Simulation summary

compound	symmetry	system	functional	net spin on the atom (in its Voronoi cell) [electrons]
β-Si3N4	P63/m	point defect Y_Si, charge +1, spin 1, about Cs symmetry, nucleus: Y with 7 N at 2.20 to 2.91 Å, part of the defect, 4.05 Å from the atom with the most spin	DD-PBE0 on HSE06 geometries	0.000